Computed values

With GGA-PBE, we obtain for Zr2ZnGa7 (space group Imm2) (NM calculation) a modulus of rigidity of 37 GPa and a Young's modulus of elasticity of 96 GPa.

Calculations on Y2Se3 (space group Fddd) with GGA-PBE yield a modulus of rigidity of 25 GPa and a Young's modulus of elasticity of 63 GPa.

Calculations on rock-salt InN (space group Fm-3m) with r2SCAN meta-GGA yield a modulus of rigidity of 110 GPa and a Young's modulus of elasticity of 275 GPa.

With r2SCAN meta-GGA, we obtain for Zr3Al3C5 (space group R3m) a modulus of rigidity of 156 GPa and a Young's modulus of elasticity of 373 GPa. When Zr3Al3C5 (P63/mmc) is measured, the shear modulus is 157 GPa (ceramic) and the Young's modulus is 374 GPa (ceramic).

Calculations on BaMnSi (space group P4/nmm) with r2SCAN meta-GGA yield a modulus of rigidity of 22.8 GPa and a Young's modulus of elasticity of 54 GPa.

Calculations on TiVNi4Be2 (space group P4/mmm) with r2SCAN meta-GGA yield a modulus of rigidity of 105 GPa and a Young's modulus of elasticity of 266 GPa.

Calculations on Gd2CuAgGe2 (space group Pmn2_1) with r2SCAN meta-GGA yield a modulus of rigidity of 48.8 GPa and a Young's modulus of elasticity of 123 GPa.

With r²SCAN+rVV10, we obtain for PtBiSb (space group P213) a modulus of rigidity of 50 GPa and a Young's modulus of elasticity of 131 GPa.

With GGA-PBE, we obtain for TmPt2In (space group Fm-3m) a modulus of rigidity of 28.1 GPa and a Young's modulus of elasticity of 79 GPa.

Calculations on Rb2LiAlF6 (space group Fm-3m) with r2SCAN meta-GGA yield a modulus of rigidity of 18.2 GPa.

With r²SCAN+rVV10, we obtain for lead dithiocyanate (space group C2/c) a modulus of rigidity of 16 GPa and a Young's modulus of elasticity of 42 GPa.

With r2SCAN meta-GGA, we obtain for spinel mercury indium sulfide a modulus of rigidity of 23 GPa and a Young's modulus of elasticity of 62 GPa.